Simulation summary

compound, symmetry, method, formation enthalpy [eV per atom]
Y2ScPt2In3, "Amm2, No. 38", DFT (r2SCAN), -0.97
RhPd8Au2, "C2/m, No. 12", DFT (r2SCAN), 0.00
C12H10MnN2O6, "C2/c, No. 15", r2SCAN+rVV10, -0.49
Sm4Si2O7Se3, "I4_1/amd, No. 141", DFT (r2SCAN), -3.10
V5W5Si6, "Amm2, No. 38", DFT (r2SCAN), -0.45
Ba6Cd2In, "Fmmm, No. 69", DFT (r2SCAN), -0.32
NaGdTe4, "P4/nbm, No. 125", r2SCAN+rVV10, -1.02
CaCuGe2O6, C2/c, r2SCAN+U, -2.03